Computed values

Q: What does r²SCAN give for F trapped at a vacancy of Al in Al2 Pt1 in Fm-3m (F coordinated by 2 Al, one Pt displaced from its lattice site onto the Al sublattice, vacancy formation energy included, F from HF releasing H2, elemental Al reference) (remark: not checked against measurements)?
A: The solution energy (without zero-point energy) is 2.46 eV and the solution energy (with zero-point energy) is 2.39 eV.

Q: What does r²SCAN+rVV10 give for single Ag atom on free-standing ML 1H-WSe2 with one empty Se column (at the relaxed adatom position) (remark: this method missed its lab check)?
A: The distance from the sheet's mid-plane is 2.26 Å.

Task: estimate the harmonic transition-state theory on optB88-vdW//rev-vdW-DF2 result for dissociation of adsorbed CH3NH into CH2NH* and H* on Si-terminated Mo5Si3(110) (remark: the same calculation in rev-vdW-DF2 missed its lab check on barriers).
Answer: log10 of the forward rate constant in s⁻¹ (200 °C) -4.6, log10 of the forward rate constant in s⁻¹ (300 °C) -1.5, log10 of the forward rate constant in s⁻¹ (400 °C) 0.7 and log10 of the backward rate constant in s⁻¹ (300 °C, per site at unit coverages) -1.2

Q: What does scalar-relativistic Hartree-Fock give for an isolated pair of neutral Cl and Sb atoms (lowest electronic state found, head-on collision, by centre-of-mass energy) (remark: not checked against measurements)?
A: The distance of closest approach (at 1 eV) is 1.906 Å, the distance of closest approach (at 3 eV) is 1.814 Å, the distance of closest approach (at 10 eV) is 1.635 Å, the distance of closest approach (at 30 eV) is 1.408 Å, the distance of closest approach (at 100 eV) is 1.106 Å and the distance of closest approach (at 300 eV) is 0.831 Å.

Task: estimate the ωB97X-D3(BJ) result for gaseous ZnHF (name: fluorohydridozinc).
Answer: Hirshfeld charge on the Zn atom 0.52 e, Hirshfeld charge on the H atom -0.13 e and Hirshfeld charge on the F atom -0.39 e

Task: estimate the r²SCAN result for Ca migration by the interstitial mechanism in diamond cubic Si in Fd-3m (path: the lowest for long-range travel, charge +2) (remark: this method missed its lab check).
Answer: migration volume (positive if pressure raises the barrier) 3.6 Å³, slope of the migration barrier with tensile biaxial strain in the (001) plane -27 meV/%, slope of the migration barrier with tensile strain under uniaxial stress along [110] (minimum over orientations) -75 meV/% and slope of the migration barrier with tensile strain under uniaxial stress along [110] (maximum over orientations) 50 meV/%

Q: What does DD-PBE0 on HSE06 geometries give for a hydrogen–oxygen defect pair (H_i–O_i) in Hf1 O2 in Pca2_1 (charge 0, spin 1/2, about C1 symmetry, nucleus: Hf with 8 O at 2.09 to 2.58 Å, 2.12 Å from the atom with the most spin) (remark: this charge is never the stable one; the electron may be partly the host's own; the isotropic part lacks core polarization)?
A: The isotropic ¹⁷⁷Hf hyperfine coupling a is -11.8 MHz and the axial ¹⁷⁷Hf hyperfine coupling b (A∥ = a + 2b) is 0.60 MHz.

Q: What does r²SCAN-D4//ωB97X-D3(BJ) give for the gas-phase ion-pair formation e⁻ + GeOI2 → GeOI⁺ (rearranged) + I⁻ + e⁻ (remark: not checked against measurements)?
A: The thermochemical threshold energy at 0 K is 7.48 eV.

Task: estimate the r²SCAN result for an O atom (bonded to 2 Ga and 1 Zn; 3.03 Å from the defect) at an O vacancy holding one H (charge -1; as H on metal; the missing O was bonded to 1 In, 1 Ga and 2 Zn; nearest metals Zn at 1.9 Å, Ga at 1.9 Å, In at 2.3 Å, Zn at 2.4 Å and Ga at 3.5 Å) in InGaZnO4 in a low-density amorphous state at 5.53 g/cm³ (remark: such values missed their lab check; a learned potential made the glass; it may ionize in a larger cell; metals trap two of the electrons, and in HSE06 such forms are almost never as stable as charge +1).
Answer: quadrupole coupling C_Q of ¹⁷O 4.51 MHz and field-gradient asymmetry η 0.74

Q: What does B2GP-PLYP-D3(BJ)//ωB97X-D3(BJ) give for neutral loss of NH3 on electron ionization of gaseous HfF2(NH3) (products: HfF2⁺ + NH3 + 2 e⁻) (remark: not checked against measurements; the spin-orbit correction may lower a closed shell slightly too much)?
A: The thermochemical threshold energy at 0 K is 8.60 eV.

Q: What does a mean-field microkinetic model on optB88-vdW//rev-vdW-DF2 (worse than guessing on published processes) give for the thermal Ru ALD recipe on Ru(0001) with Ru(trimethylenemethane)(p-cymene) dosed first and (CH3)2NNH2 second (doses: 10 Pa for 2 s then 100 Pa for 10 s, with 5 s purges, cymene: p-cymene, tmm: trimethylenemethane) (remark: this model missed its lab check; the model has no sink for the precursor's carbon, so any that stays limits growth; no growth of Ru, with solid C favoured; that may be false, as this functional puts deposition too far uphill)?
A: The net Ru growth per cycle (100 °C) is 0.00 atoms/nm² and the net Ru growth per cycle (200 °C) is 0.00 atoms/nm².

Task: estimate the HSE06 result for a titanium atom occupying a cadmium lattice site (TiCd) in wurtzite CdS in P6_3mc (Δμi = 0 for all elements, relative to the elemental phases) (remark: a hybrid suits this metal reservoir poorly; not checked against measurements).
Answer: formation energy with Fermi level in mid gap -1.71 eV, most stable charge with Fermi level in mid gap 1 e, formation energy with Fermi level at valence band top (charge +2) -3.62 eV, formation energy with Fermi level at valence band top (charge +1) -2.83 eV and formation energy with Fermi level at valence band top (charge 0) -0.91 eV

Q: What does optB88-vdW//r²SCAN+rVV10 give for the reaction Mo(cht)(CO)3 → Mo(cht)(CO)3* (between the inhibitors; Mo(cht)(CO)3 = tricarbonyl(cycloheptatriene)molybdenum) at a full inhibitor layer of bis(dimethylamino)dimethylsilane (bound by SiMe2(NMe2)2 → SiC4H12N* + C2H6N*; 1.3 per nm²) on bare W(110) (1.48 nm² cell) (remark: not checked against measurements; the inhibitors move aside, over an unknown barrier)?
A: The reaction energy (from the separated reactants to the adsorbed products) is -2.17 eV.

Task: estimate the HSE06 result for B2 Lu1 Os3 in P6/mmm (relaxed using the r2SCAN functional).
Answer: ballistic conductance per area (across the (0001) plane) 0.741 ×10¹⁵ S/m², ballistic conductance per area (across the (10-10) plane) 0.562 ×10¹⁵ S/m², ballistic conductance per area (across the (11-20) plane) 0.573 ×10¹⁵ S/m² and ballistic conductance per area (across the (10-11) plane) 0.690 ×10¹⁵ S/m²

Task: estimate the HSE06 ΔSCF on r²SCAN+rVV10 geometries result for an Al atom (in C2H6Al; bonded to 2 C, and to O of the surface) of the adsorbed product of the step O-SiMe3* + Al2Me6 → O-Al2Me5* + SiMe4 (earlier: SiMe3(NMe2) binds at O-H and loses NMe2 as HNMe2) on α-cristobalite SiO2(101) with 4.9 single silanols per nm² (coverage 0.61 per nm²) (remark: not checked against measurements; the product may have lower forms).
Answer: core-level Al 2p3/2 binding-energy shift (relative to Al bonded to 4 C in gaseous Al2Me6) -0.03 eV

Q: What does LDA on r²SCAN geometries give for the shifted antiphase boundary on (110) in B1 P1 in F-43m (remark: not checked against measurements)?
A: The fault energy is 1856 mJ/m².

Task: estimate the scalar-relativistic r²SCAN result for the F + In system (two neutral atoms in free space) (indium projectile, fluorine target at rest, energies in the laboratory system, classical scattering by the repulsive branch of the lowest state identified) (remark: not checked against measurements).
Answer: nuclear stopping cross section (at 704 eV) 548 eV Å², nuclear stopping cross section (at 2113 eV) 966 eV Å², nuclear stopping cross section (at 7044 eV) 1600 eV Å² and nuclear stopping cross section (at 21131 eV) 2230 eV Å²

Task: estimate the PBE0-D3(BJ)//ωB97X-D3(BJ) result for the gas-phase dissociative electron attachment e⁻ + GeMe3(Me-amd) → GeMe2(Me-amd) + CH3⁻ (Me-amd: N,N'-dimethylacetamidinato) (remark: not checked against measurements).
Answer: thermochemical threshold energy at 0 K 3.37 eV

Task: estimate the B2GP-PLYP-D3(BJ)//ωB97X-D3(BJ) result for the gas-phase dissociation SiF4(py) → SiF4 + pyridine (py: pyridine) (remark: not checked against measurements).
Answer: bond dissociation energy at 0 K 0.36 eV

Q: What does r²SCAN give for an In atom (with a share of the trapped electrons; neighbours O at 2.05, 2.12, 2.22 and 2.36 Å; nearest metal In at 2.74 Å; 2.78 Å from the defect) at interstitial H (charge -1; as a hydroxyl; nearest metals Ga at 2.4 Å, In at 2.7 Å, In at 2.8 Å, Zn at 3.0 Å and In at 3.0 Å) in amorphous In-Ga-Zn oxide (In:Ga:Zn = 1:1:2) (remark: a learned potential made the glass; it may ionize in a larger cell; metals trap two of the electrons, and in HSE06 such forms are almost never as stable as charge +1; includes a lasting rearrangement of the glass)?
A: The gain of s electrons in the atom's sphere (relative to the same atom without the defect) is 0.12.

Task: estimate the r²SCAN+rVV10 result for the reaction O-H* + SiCl4 → O-SiCl3* + HCl (first ligand exchange) on hydroxylated α-Al2O3(0001), with 15.3 bridging OH per nm² (1.37 nm² cell).
Answer: length of the new Si-O bond in the product 1.58 Å

Q: What does RPBE//rev-vdW-DF2 give for the surface reaction C5H5* → cyclo[CCHCHCHCH]* + H* over Ir(111) (remark: not checked against measurements)?
A: The reaction energy (each species adsorbed separately) is 0.68 eV.

Q: What does HSE06 give for an oxygen–vacancy defect pair (OC–VC) in zincblende SiC (3C polytype, charge +1, spin 1/2, about Cs symmetry, nucleus: Si with 3 C at 1.87 to 1.91 Å and 1 Si at 2.63 Å, with the most spin, mean of 2 alike) (remark: the isotropic part lacks core polarization)?
A: The isotropic ²⁹Si hyperfine coupling a is -218 MHz and the axial ²⁹Si hyperfine coupling b (A∥ = a + 2b) is -29.7 MHz.

Task: estimate the r²SCAN+rVV10 result for SiH4 adsorbed on bare ZrN(100) (coverage 0.73 per nm², intact) (remark: this method missed its lab check; the program warned about an electronic state).
Answer: adsorption energy (negative if bound) -1.25 eV

Q: What does r²SCAN give for Zn-Si co-doped wurtzite AlN with 16.7% Zn and 16.7% Si on the cation sites ((0001) film, -2% epitaxial strain, one Al32Zn8Si8N48 SQS supercell) (remark: not checked against measurements)?
A: The longitudinal sound speed along c at open circuit is 10.69 km/s.

Task: estimate the PBE0-D3(BJ)//ωB97X-D3(BJ) result for the removal of one hydrogen atom from an isolated SeH(SiH3) molecule to leave Se(SiH3) (remark: not checked against measurements).
Answer: bond dissociation energy at 0 K 3.18 eV

Task: estimate the optB88-vdW//rev-vdW-DF2 result for CoO in R3m (remark: not checked against measurements; has imaginary modes; open d shells are described poorly without a U).
Answer: formation energy -0.9 eV per atom
In experiments on CoO (Fm-3m), the formation enthalpy is -240.6 kJ/mol, or -1.2467 eV/atom (298 K).

Q: What does r²SCAN+rVV10 give for atomic O adsorbed on β-Si3N4(0001) with 6.0 F and 6.0 NH per nm² (coverage 0.67 per nm²) (remark: a bond of the surface opens)?
A: The shortest bond from adsorbate O to surface Si is 1.64 Å and the shortest bond from adsorbate O to surface N is 1.44 Å.

Task: estimate the TASK on r²SCAN geometries result for β-Ga2O3 (C2/m) with substitutional Ta_Ga at a concentration of 1.6×10²¹ cm⁻³ (4.17% of Ga sites) (periodic neutral impurity centers, 6 O in the first coordination shell, pristine r2SCAN lattice vectors, non-SOC calculation) (remark: not checked against measurements; dopant states pin the Fermi level, so the carrier count is an estimate).
Answer: shift on doping of the lowest level into which the conduction band edge splits (majority spin) -0.243 eV, spectral weight of the lowest level into which the conduction band edge splits (majority spin) 24 %, shift on doping of the second-lowest level into which the conduction band edge splits (majority spin) 0.064 eV and spectral weight of the second-lowest level into which the conduction band edge splits (majority spin) 73 %

Q: What does ωB97M-V/SMD//B3LYP-D4 give for the intermediate in the aqueous oxidation of the Si-H bond of Si(SiH3)(SnH3)(OH)-H (a cluster model of SiGeSn) by HO2⁻ (3 further explicit waters, etchant at 1 mol/L, multistep oxidation; at this point: adduct)?
A: The Si-H Wiberg bond order (bond to the leaving group) is 0.75, the intrinsic atomic orbital charge on the central Si is 0.79 e and the intrinsic atomic orbital charge on the leaving H is -0.27 e.

Q: What does HSE06 give for interstitial H near the interface of amorphous Al2O3 on β-Ga2O3(-201) (d = 5.3 Å from interface 1 into a-Al2O3, bonding: 1 O (q = +1), 2 Al (q = -1)) (remark: one site in one model)?
A: The net spin moment (charge state +1) is 0.00 μB, the length of the H atom's shortest bond, to O (charge state +1) is 0.990 Å and the intrinsic atomic orbital (IAO) charge of the H atom (charge state +1) is 0.40 e.

Task: estimate the LDA result for wurtzite ZnO alloyed with Be at 25% of the cation sites ((0001) film, +3% epitaxial strain, one Zn36Be12O48 SQS supercell) (remark: not checked against measurements).
Answer: lattice constant a 3.146 Å and lattice constant c 4.798 Å